* polar orthorhombic HfO2 (Pca2₁) with N on 3.12% of anion sites, charge-compensated by vacancies on 1.56% of O sites, (001) film at 0% biaxial strain, Hf32O61N2 cell, lowest unconstrained path found for polarization reversal in 32 formula units: HSE06 on r²SCAN+rVV10 geometries calculated band gap E_g (at the transition state) 4.86 eV
* vacancy-compensated Zr-doped zinc-blende ZnO (Zr on 4.17% and vacancies on 4.17% of cation sites), 0 GPa, Zn44Zr2O48 quasirandom supercell, single configuration: HSE06 on r²SCAN+rVV10 geometries (remark: this method missed its lab check) calculated band gap E_g (counting any defect levels) 2.20 eV
* Ti:HfO2 in the non-polar Pbcn phase, 12.5% Ti on cation sites, -2% biaxial strain relative to the polar phase's (001) plane, lowest-energy orientation for this phase, one Hf28Ti4O64 SQS cell: HSE06 on r²SCAN+rVV10 geometries (remark: not checked against measurements) calculated band gap E_g (counting any defect levels) 5.08 eV
* antipolar orthorhombic (Pbca) HfO2 with Y on 6.25% of the cation sites and Nb on 6.25% of the cation sites, clamped to the polar phase's (001) plane at 0% biaxial strain, in its own lowest orientation, one quasi-random Hf28Y2Nb2O64 cell: r²SCAN (remark: not checked against measurements) calculated band gap E_g (counting any defect levels) 3.59 eV
* Al,H-codoped polar orthorhombic ZrO2 (Pca2₁) with Al on 3.12% of cation sites and H on 1.56% of anion sites, cell relaxed to zero stress, single Zr31AlO63H SQS, all units switched together through Pbcm, oxygen penetrating the cation planes: HSE06 on r²SCAN+rVV10 geometries calculated band gap E_g (at the transition state) 5.44 eV
* Pca2₁ HfO2 with 3.12% Be on cation sites, compensated by vacancies on 1.56% of O sites, (001)-oriented film at 0% epitaxial strain, biaxial, one Hf31BeO63 special quasirandom structure, uniform switching through the t-phase: HSE06 on r²SCAN+rVV10 geometries (remark: the tetragonal structure is distorted) calculated band gap E_g (at the transition state) 6.06 eV
* wurtzite-structure CaO with 4 of its Ca atoms replaced by Be, 16 formula units per cell, single quasirandom supercell with P1 symmetry at zero stress: HSE06 on r²SCAN+rVV10 geometries (remark: not checked against measurements; the wurtzite cell is probably only metastable; the wurtzite cell's phonons weren't tested) calculated band gap E_g 5.04 eV
* Ti-substituted Pca2₁ ZrO2, 12.5% of cation sites, 0% biaxial strain relative to the polar phase's (111) plane, lowest-energy orientation for this phase, one Zr28Ti4O64 SQS cell: r²SCAN+rVV10 (remark: not checked against measurements) calculated band gap E_g (counting any defect levels) 3.35 eV
* Ba/Nb co-doped tetragonal Hf0.5Zr0.5O2 (P42/nmc) with 6.25% Ba and 12.5% Nb on the cation sites, 0 GPa, Hf13Zr13Nb4Ba2O64 quasirandom supercell, single configuration: HSE06 on r²SCAN+rVV10 geometries (remark: not checked against measurements; the tetragonal cell is distorted, and is tetragonal only on average) calculated band gap E_g (counting any defect levels) 4.40 eV
* polar orthorhombic (Pca21) ZrO2 with Ge on 6.25% of the cation sites and Sn on 6.25% of the cation sites, stress-free, one quasi-random Zr28Ge2Sn2O64 cell: HSE06 on r²SCAN+rVV10 geometries (remark: not checked against measurements) calculated band gap E_g (counting any defect levels) 5.45 eV
* Zn-alloyed BaTiO3 perovskite with 1 Zn on the Ba sublattice per 8 formula units, fully relaxed, space group P4mm: DD-PBE0 on r²SCAN+rVV10 geometries (remark: not checked against measurements) calculated band gap E_g 3.31 eV
* antipolar orthorhombic (Pbca) HfO2 with Ga on 9.38% of the cation sites and V on 9.38% of the cation sites, stress-free, one quasi-random Hf26Ga3V3O64 cell: r²SCAN (remark: not checked against measurements) calculated band gap E_g (counting any defect levels) 1.92 eV
* monoclinic HfO2 (P21/c) alloyed with Si and Sn at 6.25% and 6.25% of the metal sites, respectively, 0 GPa, Hf28Si2Sn2O64 quasirandom supercell, single configuration: HSE06 on r²SCAN+rVV10 geometries (remark: not checked against measurements) calculated band gap E_g (counting any defect levels) 5.52 eV
* Al-doped monoclinic ZrO2 (P21/c) with Al on 12.5% of cation sites and charge-compensating vacancies on 3.12% of O sites, +2% biaxial strain relative to the polar phase's (001) plane, lowest-energy orientation for this phase, one Zr28Al4O62 SQS cell: r²SCAN+rVV10 (remark: not checked against measurements) calculated band gap E_g (counting any defect levels) 4.15 eV
* wurtzite-type ZnS with cadmium substituted on 41.7% of the cation sites, 0 GPa, Zn28Cd20S48 quasirandom supercell, single configuration: HSE06 on r²SCAN+rVV10 geometries (remark: this method missed its lab check) calculated band gap E_g (counting any defect levels) 2.79 eV
* Pb-alloyed CaTiO3 perovskite with 1 Pb on the Ca sublattice per 8 formula units, σ = 0, SG Pm: HSE06 on r²SCAN+rVV10 geometries (remark: not checked against measurements) calculated band gap E_g 3.08 eV